Computed values

Cd2PaNpO8 (space group Cmmm) was studied in r²SCAN, where its computed smallest direct gap including spin–orbit coupling (SOC) equals 0.82 eV.
NaLiSnBr4 (space group Imma) was studied in r2SCAN+rVV10, where its computed smallest direct gap including spin–orbit coupling (SOC) equals 3.04 eV.
hydrogen iodide (space group C2/c) was studied in r2SCAN+rVV10, where its computed smallest direct gap including spin–orbit coupling (SOC) equals 3.31 eV.
Ra2PbSe3 (space group Immm) was studied in r2SCAN+rVV10, where its computed smallest direct gap including spin–orbit coupling (SOC) equals 1.87 eV.
Within r2SCAN+rVV10, CsRb2AuO2 (space group Pnma) is found to have a computed smallest direct gap including spin–orbit coupling (SOC) of 2.18 eV.
Within r2SCAN+rVV10, CsK2CdI5 (space group I4/mcm) is found to have a computed smallest direct gap including spin–orbit coupling (SOC) of 2.93 eV.
CsLi2TeCl (space group I4mm) was studied in r2SCAN+rVV10, where its computed smallest direct gap including spin–orbit coupling (SOC) equals 2.98 eV.
Within r2SCAN+rVV10, BaPt2Se3 (space group P41212) is found to have a computed smallest direct gap including spin–orbit coupling (SOC) of 1.23 eV.
TlHg2Br5 (space group Cmcm) was studied in r2SCAN+rVV10, where its computed smallest direct gap including spin–orbit coupling (SOC) equals 2.52 eV.
Within r²SCAN, RbLi3Ta4O12 (space group Im-3) is found to have a computed smallest direct gap including spin–orbit coupling (SOC) of 3.34 eV.
RbTl2MgF5 (space group Immm) was studied in r²SCAN, where its computed smallest direct gap including spin–orbit coupling (SOC) equals 3.91 eV.
Within r2SCAN+rVV10, Na2PbThSe4 (space group P2/m) is found to have a computed smallest direct gap including spin–orbit coupling (SOC) of 2.01 eV.